a-SiO$_2$ slab with 4.1 surface OH per nm², reaction Co(CO)3(NO) → Co(CO)2(NO)* + CO at a full inhibitor layer of (dimethylamino)trimethylsilane (bound by SiMe3(NMe2) + H* → SiC3H9* + C2H7N; 2.8 per nm²), 1.45 nm² periodic slab model
functional: r2SCAN+rVV10
remark: one patch of a glass that a learned potential made; the slab has a lower form
q$_B$(reacting O, TS) from Bader charge analysis: -1.67 e
q$_B$(reacting Co, TS) from Bader charge analysis: 0.80 e
q$_B$(reacting C, TS) from Bader charge analysis: 1.20 e